crystal & space group & method & result \\
\hline
RhSeI & P6_3mc & vdW-DF3-opt2 & V/N 24 A^3/atom \\
Cs2LiVO4 & Cmc2_1 & r2SCAN & formation energy -2.5 eV/atom \\
MnBrCl & C2/m & r²SCAN+rVV10 & energy of exfoliation 12.3 meV Å⁻² \\
(01-11) Li3LaBi2 surface & P-3m1 & r²SCAN+rVV10 & surface energy γ 0.6 J/m² \\